formula  symmetry  system  functional  remark  result
melt-quenched amorphous InGaZnO4 (quench rate 3 K/ps)  -  O atom (bonded to 1 Ga and 2 Zn; 3.35 Å from the defect) at interstitial H (charge -1; as a hydroxyl; nearest metals Ga at 2.5 Å, Zn at 2.5 Å, In at 2.6 Å, In at 2.6 Å and Zn at 3.3 Å)  r2SCAN meta-GGA  not checked against measurements; a learned potential made the glass; it may ionize in a larger cell; metals trap two of the electrons, and in HSE06 such forms are almost never as stable as charge +1; without the cell's charged background, about 0.2 eV higher per unit of positive charge; with the core hole its sign may differ  O 1s binding energy shift in the initial-state approximation, relative to the O mean in the pristine film -0.38 eV; initial-state O 1s core-level binding energy shift relative to the same atom in the defect-free structure -0.29 eV
pristine (-111) facet of m-ZrO2  -  surface Zr atom (bonded to 5 O, and to 2 F of the adsorbate; 0.7 Å below the adsorbate-free surface's top heavy atom; one of 2 alike) beside reacted F2 (split into 2 × F (on Zr)), at a coverage of 0.75/nm²  PBEsol ΔSCF on r2SCAN+rVV10 geometries  its lab check passed, but had no case like this; its calibration, in a metal, may not carry over; other products may be lower; less sure for a transition metal in a compound  Zr 3d5/2 core-electron binding energy (CEBE) from the adsorbate-free substrate's vacuum level on a scale anchored to one measured line 186.95 eV
a free-standing (110) film of 4 cation layers cut from tetragonal (P42/nmc) Hf0.5Zr0.5O2  -  indexed on a 3.6 × 3.6 × 5.2 Å cell, Hf and Zr in alternate planes, bare, held to its symmetry  one-shot HSE06 on r2SCAN+rVV10 orbitals and geometries  not checked against measurements; keeps its phase only while its symmetry is held; the k-mesh can miss a band edge  mean IE of the two faces 8.16 eV; mean electron affinity of the two faces 3.42 eV; calculated VBM–CBM gap (counting any surface states) 4.7 eV
BF3 on an amorphous SiO2 surface with an Si-CH3 density of 4.1 nm⁻²  -  coverage 0.69 per nm², reacted: split into BCH3F2 (with CH3 from the surface, unbound) and F (on Si), 1 B-F bond opened  ωB97M-V//r2SCAN+rVV10  not checked against measurements; one small patch, and a learned potential made the glass; other products may be lower  adsorption energy with surface reaction, referenced to the gas-phase molecule (exothermic negative) -0.85 eV
all-amorphous SiO2-on-InGaZnO4 stack  -  model's 4 O atoms bonded to two In and two Zn in the amorphous InGaZnO4 in a stack  PBEsol on HSE06 geometries  atoms' shifts narrowly missed their lab check; one small model of the interface  avg. initial-state O 1s CLS vs. mean BE in the a-InGaZnO4 interior -0.07 eV; lowest initial-state shift ΔEB of the O 1s level relative to its mean in the interior of the amorphous InGaZnO4 -0.42 eV; max. initial-state O 1s BE shift (vs. mean BE inside the a-InGaZnO4) 0.44 eV
atomic tungsten adsorbed on suspended monolayer 2H-WSe2 subjected to 2% equibiaxial tension  -  -  r2SCAN+rVV10 with spin–orbit coupling  the same atoms are lower as another defect; such values missed their lab check  charge-state transition level (+/0) referenced to the VBM -0.02 eV; charge-state transition level (+/0) under the CBM 1.19 eV; ε(+1/0) − E_vac -5.19 eV; charge-state transition level (0/−) referenced to the VBM 1.06 eV; charge-state transition level (0/−) under the CBM 0.10 eV; ε(0/-1) − E_vac -4.11 eV
diamond cubic Si  Fd-3m  Ga on Si's site next to interstitial Fe, charge 0, spin 3/2, about C3v symmetry, nucleus: Si with 3 Si at 2.35 to 2.39 Å, 1 Ga at 2.44 Å and 1 Fe at 2.69 Å, 2.69 Å from the atom with the most spin, mean of 3 alike  PBEsol on HSE06 geometries  the isotropic part lacks core polarization  isotropic ²⁹Si hyperfine parameter A_iso -9.44 MHz; silicon-29 dipolar hyperfine coupling constant (A∥ − A_iso)/2 -1.77 MHz
SiH2Br2/t-WSi2(112) (Si-terminated)  -  -  rev-vdW-DF2  -  longest Br–Si bond in the adsorbed species 2.24 Å; longest Si–H bond in the adsorbed species 1.49 Å
aqueous-phase scission of the germanium–silicon bond in GeH2(SiH3)-SiH3 (a molecular model for SiGe) by NH3  -  adduct-free direct pathway, 1 M etchant, 3 added explicit waters  LC-ωPBE-D3(BJ)/SMD//B3LYP-D4  this method missed its lab check; no saddle was found, so a constrained structure stands in for it  ΔG(TS1) vs. separated reactants (Ge-N forms, Ge-Si breaks, 25 °C) 178.6 kJ/mol
an α-In2Se3-type monolayer of In2S3  -  at -4% biaxial strain, relaxed from a polar start, fourfold metal below and sixfold above  HSE06 on r2SCAN+rVV10 geometries  not checked against measurements; another form is lower than the polar one  calculated VBM–CBM gap 2.1 eV
one Na atom on free-standing graphene with a single C vacancy under 2% biaxial tensile strain  -  -  rev-vdW-DF2 on r2SCAN+rVV10 geometries  not checked against measurements; the saddle is unconfirmed; assumes that the spin changes freely  penetration barrier through the sheet from the landing site 4.89 eV
amorphous In-Ga mixed oxide with a molar In-to-Ga ratio of 1:1  -  O atom (bonded to 2 In and 1 Ga at 1.83 to 2.09 Å), sample 1, generated by quenching, no defect introduced  r2SCAN meta-GGA  such values missed their lab check; a learned potential made the glass  ¹⁷O quadrupolar coupling constant C_Q 4.89 MHz; asymmetry parameter of the nuclear quadrupole interaction 0.41
Pca21-phase Hf0.5Zr0.5O2 doped with 12.5% Gd and 6.25% Ge (cation-site basis) and containing 3.12% compensating O vacancies (O-site basis)  -  0 GPa, Hf13Zr13Gd4Ge2O62 quasirandom supercell, single configuration, single domain, 1-axis on the long axis, 3-axis on the polarization vector as defined from cubic fluorite  r2SCAN meta-GGA  not checked against measurements  C44 62 GPa; C55 54 GPa; C66 87 GPa
uncovered TiN(100) vs. amorphous Si3N4 functionalized with NH2 at 4.3/nm² and NH at 4.3/nm²  -  initial uptake of tricarbonyl(trimethylenemethane)ruthenium after the inhibitor 1-hexyne (100 Pa; a layer with a one-molecule gap in each cell wherever it stays), precursor partial pressure 10 Pa  transition-state theory on optB88-vdW//r2SCAN+rVV10 (no better than guessing on published processes)  r2SCAN+rVV10 missed its lab check on sticking probabilities; first steps on ideal surfaces, not a film's selectivity; one patch of a glass that a learned potential made; the limits are for a further step that takes 1 s or no time; the slab has a lower form; this approach missed its lab check on selectivity; uptake on TiN(100) is rough  lower bound on log10 of the TiN(100):Si3N4 uptake-rate ratio at 150 °C -8.7; lower bound on log10 of the TiN(100):Si3N4 uptake-rate ratio at 250 °C -9.5; lower bound on log10 of the TiN(100):Si3N4 uptake-rate ratio at 350 °C -10.1; log10(r_TiN(100)/r_Si3N4) upper bound (150 °C) 9.1; log10(r_TiN(100)/r_Si3N4) upper bound (250 °C) 8.8; log10(r_TiN(100)/r_Si3N4) upper bound (350 °C) 7.5
lutetium-doped Al0.67Sc0.33N, rocksalt phase, doping level 16.7% of cation sites  -  cell and ions relaxed to zero stress, single Al24Sc16Lu8N48 SQS cell  r2SCAN+rVV10  -  volume per cation 20.50 Å3
wurtzite AlN with 4.17% Ca on the cation sublattice and 4.17% O on the anion sublattice  -  zero stress, single Al46Ca2N46O2 SQS, homogeneous polarization switching via the nonpolar h-BN-like phase  DFT-LDA  the same calculation in r2SCAN+rVV10 missed its lab check; real films switch at far lower fields  Ec,int from the path's maximum slope, forward direction 25.2 MV/cm; Ec,int from the path's maximum slope, backward direction 25.6 MV/cm